Simulation summary

| compound | symmetry | case | functional | remark | result |
|---|---|---|---|---|---|
| AlMe2(OiPr) adsorbed on α-cristobalite SiO2(101) with 4.9 single silanols per nm² | - | molecular adsorption, coverage 0.61 nm⁻² | r2SCAN+rVV10 | - | closest bonding distance of adsorbate Al to surface O 1.97 angstrom; closest H···O hydrogen-bonding contact, surface O-H as donor 1.63 angstrom; largest change in Al-O bond length on adsorption 0.095 angstrom; largest change in C-O bond length on adsorption 0.033 angstrom; largest change in Al-C bond length on adsorption 0.015 angstrom |
| clean Ru(0001) | - | C atom (in C9H9O3Ru; bonded to 3 C and Ru) of the adsorbed product of the step Ru(dmbd)(CO)3 → C9H9O3Ru* + H* (Ru(dmbd)(CO)3 dissociates at a C-H bond of one of the diene's methyls; dmbd = 2,3-dimethylbutadiene), adsorbate coverage of 0.99 per nm² | r2SCAN ΔSCF on r2SCAN+rVV10 geometries | not checked against measurements; the product may have lower forms | core-level C 1s binding-energy shift (relative to C bonded to 3 C and Ru in gaseous Ru(dmbd)(CO)3, after adding the adsorbate-free surface's work function) -0.58 eV; initial-state part of the C 1s shift (relative to C bonded to 3 C and Ru in gaseous Ru(dmbd)(CO)3, after adding the adsorbate-free surface's work function) 1.73 eV; final-state (screening) part of the C 1s shift (relative to C bonded to 3 C and Ru in gaseous Ru(dmbd)(CO)3, after adding the adsorbate-free surface's work function) -2.31 eV |
| the gas-phase reaction MoO2Br2 + SiH(OSiH3)3 → MoO2(Si(OSiH3)3)Br + HBr | - | second reactant: a molecular model of a hydride; surface modeled: silica | transition-state theory with Eckart tunneling on ωB97M-V//ωB97X-D3(BJ) | not checked against measurements; another of the model's groups binds in the highest saddle, which may lie too low | log10 k at 100 °C (high-pressure limit, k in cm³ molecule⁻¹ s⁻¹) -38.7; log10 k at 200 °C (high-pressure limit, k in cm³ molecule⁻¹ s⁻¹) -33.9; log10 k at 300 °C (high-pressure limit, k in cm³ molecule⁻¹ s⁻¹) -30.8; log10 k at 400 °C (high-pressure limit, k in cm³ molecule⁻¹ s⁻¹) -28.5 |
| α-Al2O3 | R-3c | Mg on Al's site next to interstitial H, charge +1, spin 1/2, about C1 symmetry, nucleus: O with 4 Al at 1.87 to 2.03 Å, 2.46 Å from the atom with the most spin | HSE06 | this charge is never the stable one | principal component of A(¹⁷O) with the smallest absolute value 2.80 MHz; intermediate-magnitude principal value of the ¹⁷O hyperfine tensor 2.91 MHz; ¹⁷O A-tensor eigenvalue of largest magnitude -64.5 MHz; core correction A1c to the ¹⁷O Fermi-contact hyperfine coupling 18.6 MHz |